r2SCAN gives cubic strontium metavanadate (SrV2O6) in Fm-3m, #225 a ρ of 4.532 g/cm3, a mean NN distance of 1.956 Å, an a of 7.479 Å and a ⟨d⟩ from the Sr site to its 12 NNs of 2.644 Å.